Calculated properties

* BaInAl (C2/m): r²SCAN Ba-site Vzz 7.48 ×10²¹ V/m², asymmetry parameter η of the Ba EFG tensor 0.33, Ba quadrupolar coupling constant CQ (absolute value) 42.7 MHz, highest Ba NQR frequency 21.7 MHz, In-site Vzz 2.60 ×10²¹ V/m², asymmetry parameter η of the In EFG tensor 0.82